Calculated properties

With r2SCAN+rVV10, we obtain for LiTlCu2Cd2In2S8 (Pmm2) a cell volume per atom of 22.5 Å³/atom.
With DFT-HSE06, we obtain for cubic perovskite F3MgRb (Pm-3m, No. 221) a calculated band gap Eg of 9.60 eV.
Calculations on Al5BiLa12Mg3Se27 (P3, No. 143) with DFT-r2SCAN yield a formation enthalpy of -1.85 eV atom⁻¹.
With DFT-r2SCAN, we obtain for Cd5GaGe3Li7O16 (P1, No. 1) a formation enthalpy of -1.86 eV atom⁻¹.